Within r2SCAN on r2SCAN+rVV10 geometries, the reaction Si-N + HCl → Si-Cl + H-N of one molecule with one Si-N bond in non-crystalline Si4O5N2 (3-bond average, typical sites) (remark: the same calculation in r2SCAN+rVV10 missed its lab check on reaction energies; a learned potential made the glass; many such bonds gave no path; at some sites the attacked bond doesn't fully break) is found to have an energy change on reaction, starting from the free gas and the gas-free glass (negative when favoured) of 1.18 eV. Within optB88-vdW//rev-vdW-DF2, the elementary step Si2H6_ad → 2 SiH3_ad on Mo(110) with a Br precoverage of 3.6 × 10¹⁴ atoms/cm² (in-plane cell area 1.12 nm²) (remark: not checked against measurements; an adsorbate has partly split; it may split as it lands; an adsorbed state may be short-lived) is found to have a ΔE_r (each adsorbed species calculated separately) of -0.32 eV. Within r2SCAN+rVV10//rev-vdW-DF2, the reaction Me-amd* + CH3OH* → HMe-amd* + CH3O* on Co(0001) (HMe-amd: N,N'-dimethylacetamidine, Me-amd: N,N'-dimethylacetamidinate) (remark: not checked against measurements) is found to have a ΔE_r (each adsorbed species calculated separately) of -0.55 eV. Within rev-vdW-DF2 on r2SCAN+rVV10 geometries, the reaction As-Se + NH3 → As-NH2 + H-Se of one molecule with one As-Se bond in non-crystalline As2Se3 (for cleavage of one 2.46 Å bond selected for a low transition-state energy, where the attacked As has 3 Se neighbors and the departing Se has 2 As neighbors, with an As–Se–As angle of 91°) (remark: the same calculation in r2SCAN+rVV10 missed its lab check on reaction energies; a learned potential made the glass) is found to have an energy change on reaction, starting from the free gas and the gas-free glass (negative when favoured) of 0.56 eV. Within PBE0-D3(BJ) on r2SCAN+rVV10 geometries, the reaction Zr-O + HCl → Zr-Cl + H-O of one molecule with one Zr-O bond in non-crystalline Zr2Al2O7 (single representative site, r(Zr–O) = 2.17 Å, 8 O on the attacked Zr, 1 Al + 2 Zr on the leaving O, angles to the bond 97°/112°) (remark: the same calculation in r2SCAN+rVV10 missed its lab check on reaction energies; a learned potential made the glass; other bonds change too; the search is unsure in glasses with a metal; the molecule splits at another bond first; the attacked bond doesn't fully break) is found to have an energy change on reaction, starting from the free gas and the gas-free glass (negative when favoured) of 2.02 eV. Within rev-vdW-DF2//r2SCAN+rVV10, the etch step F2(g) → F (on a further Si) + F (on its neighbour Si), with the surface's Si-Si and Si-Si parted, and Si-Si formed (the first reaction of F2 near the Si-Si back bond of (*Si)2(*SiH)SiH) on Si(100)-(2×1) passivated with one H per dimer atom (two per dimer) (surface area of 1.18 nm² per cell) (remark: not checked against measurements) is found to have an energy of reaction, separated reactants to product of -5.81 eV. H2_ads + F_ads -> HF_ads + H_ads on RuAl(110) (mixed Al/Ru-terminated) was studied in RPBE//rev-vdW-DF2 (remark: not checked against measurements), where its ΔE_r (each adsorbed species calculated separately) equals 0.48 eV. The etch step *Zn + *OH + HF(g) + H2O(g) → *Zn-F + H2O(g) + H2O(g) (HF turning OH into H2O, with H2O as the proton's relay) on hydroxylated wurtzite ZnO(0001), with 5.6 bridging OH per nm² (1.08 nm² cell) was studied in rev-vdW-DF2//r2SCAN+rVV10 (remark: not checked against measurements; the polar slab has an unscreened field), where its reaction energy from separated reactants to separated products at the most favorable site found equals -0.47 eV. the reaction SiH2SiH2* → 2 SiH2* on Si-terminated Mo3Si(110) precovered with 17.7 F per nm² (1.35 nm² cell) was studied in RPBE//rev-vdW-DF2 (remark: not checked against measurements; the surface itself rearranges; only a state on top of the layer, and a chemisorbed one may have been missed; the layer rearranges into a higher form than its reference, and a lower one may exist; an adsorbed state may be short-lived), where its ΔE_r (each adsorbed species calculated separately) equals 1.70 eV. The reaction O-H* + O-SiH3* → (O)2SiH2* + H2 (later ligand exchange; following O-H* + SiH3(NiPr2) → O-SiH3* + HNiPr2; the grafted Si is bonded to one O of the surface) on α-cristobalite SiO2(101) slab with 4.9 single Si–OH groups per square nanometer of surface (in-plane supercell area of 1.63 nm²) was studied in HSE06-D3(BJ)//r2SCAN+rVV10 with a CCSD(T) cluster correction (remark: not checked against measurements), where its reaction energy to the separated products equals -0.66 eV, its ΔE to the adsorbed products (before desorption) equals -0.72 eV and its energy of desorption of the volatile reaction product equals 0.06 eV. Within RPBE//r2SCAN+rVV10, the reaction O-H* + Ta(NMe2)5 → O-Ta(NMe2)4* + HNMe2 (first ligand exchange) on chlorinated α-Al2O3(0001), with 5.1 terminal Cl and 5.1 bridging OH per nm² (1.37 nm² cell) (remark: not checked against measurements; other bonds change too) is found to have an overall reaction energy, from separated reactants to separated products of 1.38 eV, an energy of reaction from isolated reactants to adsorbed products, before any product desorbs of 1.49 eV and a desorption energy of the volatile product of -0.11 eV. Within optB88-vdW//rev-vdW-DF2, NH_ads + O_ads -> OH_ads + N_ads on CoSi2(110) (mixed Co/Si-terminated) (remark: not checked against measurements) is found to have a ΔE_r (each adsorbed species calculated separately) of 1.48 eV.